Simulation summary

tetragonal (P42/nmc) ZrO2 co-doped with Gd on 12.5% and Ge on 6.25% of the cation sites, with compensating vacancies on 3.12% of the O sites, stress-free, one quasi-random Zr26Gd4Ge2O62 cell by HSE06 on r2SCAN+rVV10 geometries (remark: not checked against measurements; 4f levels left out) → theoretical band-gap energy (counting any defect levels) 5.44 eV
anion-doped polar o-ZrO2 with 3.12% of the anion sites occupied by N and 1.56% of the O sites vacant as charge compensation, (111) film at 0% biaxial strain, Zr32O61N2 cell by HSE06 on r2SCAN+rVV10 geometries (remark: not checked against measurements) → theoretical band-gap energy (counting any defect levels) 4.64 eV
a 4-layer stack of MoSe2 in AbA BcB AbA BaB stacking, sites lettered from the bottom, anions in capitals by HSE06 on r2SCAN+rVV10 geometries (remark: not checked against measurements) → theoretical band-gap energy 1.54 eV
Pca2₁ ZrO2 with 3.12% Mg on cation sites, compensated by vacancies on 1.56% of O sites, (001) film at -2% biaxial strain, one quasi-random Zr31MgO63 cell, uniform polarization reversal with oxygen crossing the cation planes, through Pbcm by HSE06 on r2SCAN+rVV10 geometries → theoretical band-gap energy (at the transition state) 4.98 eV
polar orthorhombic (Pca21) ZrO2 with La on 3.12% of the cation sites and F on 1.56% of the anion sites, stress-free, one quasi-random Zr31LaO63F cell by DFT (LDA) (remark: not checked against measurements) → theoretical band-gap energy (counting any defect levels) 3.88 eV
monoclinic ZrO2, space group P21/c, with Ga on 12.5% and Ta on 12.5% of cation sites, stress-free, one quasi-random Zr24Ga4Ta4O64 cell by HSE06 on r2SCAN+rVV10 geometries (remark: not checked against measurements) → theoretical band-gap energy (counting any defect levels) 4.87 eV
Zr-doped wurtzite AlN with Zr on 6.25% of cation sites and charge-compensating vacancies on 2.08% of cation sites, (0001) film at +1% biaxial strain, one quasi-random Al44Zr3N48 cell by DFT (LDA) (remark: the same calculation in HSE06 missed its lab check) → theoretical band-gap energy (counting any defect levels) 2.44 eV
zinc blende Al0.75Sc0.25N with Gd on 2.08% of the cation sites, stress-free, one quasi-random Al35Sc12GdN48 cell by HSE06 on r2SCAN+rVV10 geometries (remark: this method missed its lab check; 4f levels left out) → theoretical band-gap energy (counting any defect levels) 3.94 eV